First-principles data

HSE06 (relaxed in HSE06) gives O interstitial in low-density amorphous InGaZnO4 (4.75 g/cm³) (at a site where it rests at charge 0 as a peroxide ion, with O bonded to Ga at 1.94 Å, Zn at 2.21 Å, and O bonded to Ga at 2.05 Å, In at 2.21 Å) (remark: a learned potential made the glass; not checked against measurements, and a related check on crystals missed; the RPA puts such levels lower in energy; one site in one model; includes a lasting rearrangement of the glass) a charge-state transition level (0/2−) under the CBM of 1.34 eV.
PBE0-D3(BJ)//ωB97X-D3(BJ) gives the gas-phase ligand exchange Ga(CH3)3 + SiH2I2 → Ga(CH3)2I + SiH2ICH3 (remark: not checked against measurements) a Δ‡H at 298 K (singlet PES, referenced to separated reactants) of 75.3 kJ/mol.
B2GP-PLYP-D3(BJ)//ωB97X-D3(BJ) gives the gas-phase dissociative ionization e⁻ + GeH2(NHMe2) → GeH(NHMe2)⁺ + H + 2 e⁻ (remark: not checked against measurements) a thermodynamic energy threshold E_thr at 0 K of 8.95 eV.
HSE06-D3(BJ)//r2SCAN+rVV10 predicts that the etch step F2(g) → F (on a further Si) + F (on a further Si), with the surface's Si-Si parted (the first reaction of F2 near the C-Si dimer bond of (*Si)2(*SiH)CH; C in place of the reacting Si atom) on Si(100)-(2×1), with one H on each dimer atom (1.18 nm² cell) (remark: its k-points omit Γ, so the gap may be too wide) has a calculated HOMO–LUMO gap of the thin slab before the step, including surface states of 2.08 eV, an E_HOMO (slab, before reaction, vs. vacuum) of -5.43 eV, a position of the slab's lowest empty level prior to reaction, with the vacuum level set to zero of -3.35 eV and a calculated electronic band gap of the product-adsorbed thin slab, with surface states included of 2.11 eV.
TASK on r2SCAN+rVV10 geometries gives 2H-WSe2 (P63/mmc) containing 2.0×10²¹ cm⁻³ substitutional As_Se defects (6.25% of Se sites) (bulk layered crystal, periodic array of neutral dopants, at the undoped r2SCAN+rVV10 lattice, no spin-orbit coupling) (remark: the same calculation in HSE06 missed its lab check) an optical (conductivity) effective mass of holes in the c direction (undoped host, RBA, same carrier density) of 1.58 mₑ and a Drude optical mass transverse to c for the rigid valence bands of the undoped host with the same number of holes of 0.708 mₑ.
ωB97M-V//ωB97X-D3(BJ) gives the gas-phase dissociation TeMeBr⁺ → TeMe⁺ + Br (remark: not checked against measurements) a dissociation energy at 0 K of 2.21 eV.
ωB97M-V//ωB97X-D3(BJ) predicts that the abstraction reaction GaF3 + CH3 → GaF2 + CH3F in the gas phase has an Eckart tunneling correction factor for the highest transition state at 100 °C of 1.7, an Eckart tunneling correction factor for the highest transition state at 200 °C of 1.4, an Eckart tunneling correction factor for the highest transition state at 300 °C of 1.3 and an Eckart tunneling correction factor for the highest transition state at 400 °C of 1.2.
transition-state theory on r2SCAN+rVV10 gives the reaction O-H* + Ta(NtBu)(NMe2)3 → O-Ta(NtBu)(NMe2)2* + HNMe2 (Ta(NtBu)(NMe2)3 = (tert-butylimido)tris(dimethylamido)tantalum) on amorphous SiO2 with 4.1 OH per nm² (1.45 nm² cell, gas at 10 Pa) (remark: this method missed its lab check on sticking probabilities; a lower path may exist; one patch of a glass that a learned potential made; the saddle may be that of another motion; the slab has a lower form) an Arrhenius activation energy of the reaction from the adsorbed state at 250 °C of 0.24 eV, a lg(A/s⁻¹) for the forward reaction of the adsorbed reactant, T = 250 °C of 12.2, a log10 of the rate constant from the adsorbed state in s⁻¹ at 250 °C of 9.8, a log10 of the reverse rate constant in s⁻¹ at 250 °C of 4.8 and a log10 of the reaction probability at 250 °C of 0.0.